{"compound": "LiMgPd4Sn2", "space_group": "No. 166", "method": "r2SCAN", "energy of formation [eV/atom]": -0.7}
{"compound": "MgHfGa6", "space_group": "P4/mmm", "method": "r2SCAN", "energy of formation [eV/atom]": -0.2}
{"compound": "ZrCrCo4", "space_group": "No. 216", "method": "r2SCAN", "energy of formation [eV/atom]": -0.1}
{"compound": "AcMnO4", "space_group": "No. 141", "method": "r2SCAN+U", "energy of formation [eV/atom]": -2.5}
{"compound": "TiRh5Ga2", "space_group": "I4/mmm", "method": "r2SCAN", "energy of formation [eV/atom]": -0.7}
{"compound": "ZrTa4Nb", "space_group": "No. 164", "method": "r2SCAN", "energy of formation [eV/atom]": 0.1}
{"compound": "Ba4RhPd", "space_group": "No. 14", "method": "r2SCAN", "energy of formation [eV/atom]": -0.3}
{"compound": "Ca6Sn2NF", "space_group": "Fm-3m", "method": "r2SCAN", "energy of formation [eV/atom]": -1.4}
{"compound": "Y3NiIr2In3", "space_group": "P-62m", "method": "r2SCAN", "energy of formation [eV/atom]": -0.7}
{"compound": "CsHgScSe3", "space_group": "No. 63", "method": "r2SCAN+rVV10", "energy of formation [eV/atom]": -1.3}
{"compound": "Y8CS3", "space_group": "No. 166", "method": "r2SCAN+rVV10", "energy of formation [eV/atom]": -1.3}
{"compound": "Fe2CoZnC", "space_group": "No. 12", "method": "r2SCAN", "energy of formation [eV/atom]": 0.1}